Calculated properties

## In2ScYN4 in R-3m, No. 166, uniaxial [0001] strain of +1.6%
DFT (PBEsol) results
lattice parameter along the a axis: 3.316 Å
lattice parameter c: 32.01 Å
density: 6.855 g cm⁻³
average nearest-neighbor distance: 2.321 Å
distance from scandium to the closest atom in its first coordination shell: 2.275 Å
d_max from Sc to its first coordination shell: 2.275 Å

## PbB2Se2S2 in C2
HSE06 hybrid DFT results
remark: doubtful: it includes the strain energy of another functional's geometry
E_mix (ref. PbB2Se4 and PbB2S4, both I422): 5.388 meV per atom